Computed values

Compound & Symmetry & Case & Method & Remark & Shear component of the Cauchy stress at an imposed shear strain of 11.4% [GPa] & Shear component of the Cauchy stress at an imposed shear strain of 12.2% [GPa] & Shear component of the Cauchy stress at an imposed shear strain of 14% [GPa] \\
\hline
hexagonal cobalt & P63/mmc & under (0001)[2-1-10] shear, all other stress components relaxed & DFT-r2SCAN & past the first instability in PBEsol & 6.09 & 5.78 & 5.07 \\